Computed values

| crystal | symmetry | theory | result |
|---|---|---|---|
| orthorhombic RbKPb₂Cl₆ | Amm2, #38 | r2SCAN+rVV10 shifted to the HSE06 gap | direct absorption onset at α = 1 μm⁻¹ 3.35 eV; calculated offset of the absorption onset above the band gap 0.05 eV; direct absorption onset at α = 10 μm⁻¹ 4.00 eV; coefficient of direct absorption for 589 nm light 0.00 per μm; limiting efficiency of a 0.5-micrometre-thick solar cell based on the direct absorption spectrum 1.9 % |
| EuAsO2Br | P21/m | DFT (r2SCAN) | heat of formation -2.01 eV per atom |
| monoclinic La₄Zn₂S | C2/m, #12 | DFT (r2SCAN) | average atomic basin volume of lanthanum from Bader analysis 29.4 Å3; average atomic basin volume of zinc from Bader analysis 31.4 Å3; average atomic basin volume of sulfur from Bader analysis 26.9 Å3 |
| triclinic C₁₂H₃₄Cl₂N₄O₂P₂Pt | P1̄, #2 | r2SCAN+rVV10 | minimum H–Cl interatomic distance 2.16 angstrom |
| hexagonal Y₃CoGa₃Si₂ | P6̄2m, #189 | DFT (r2SCAN) | net magnetization 0.00 μB/atom |
| monoclinic KTl₂OsBr₈ | P2/m, #10 | r2SCAN+rVV10 | mean local plus induced spin moment per Os atom 2.5 μB |
| monoclinic Sr₂MnWO₆ | C2/m, #12 | r2SCAN+U | second-order elastic constant C46 4.0 GPa |
| monoclinic AgBiAuSe₃ | P2₁/m, #11 | r2SCAN+rVV10 | mean atomic volume 24.4 Å³ per atom |